{"formula": "non-crystalline Ga₂O₃", "case": "Ga atom (bonded to 5 O; to 4 O without the defect; 3.95 Å from the defect) at an O vacancy (charge 0; the missing O was bonded to 3 Ga; nearest metals Ga at 1.5 Å, Ga at 1.7 Å, Ga at 2.2 Å, Ga at 3.3 Å and Ga at 3.5 Å)", "xc": "r2SCAN meta-GGA", "remark": "such values missed their lab check; a learned potential made the glass", "⁷¹Ga quadrupolar coupling constant C_Q [MHz]": 10.8, "asymmetry ηQ of the quadrupole coupling tensor": 0.19}
{"formula": "amorphous In-Ga oxide (In:Ga = 2:1)", "case": "Ga atom (bonded to 4 O; 3.60 Å from the defect) at an O vacancy holding two H (charge +2; as one H on metal and a hydroxyl; the missing O was bonded to 3 In and 1 Ga; nearest metals In at 2.1 Å, Ga at 2.1 Å, In at 2.4 Å, In at 2.6 Å and In at 3.3 Å)", "xc": "HSE06 on r²SCAN geometries", "remark": "such values missed their lab check; a learned potential made the glass", "⁷¹Ga quadrupolar coupling constant C_Q [MHz]": 20.4}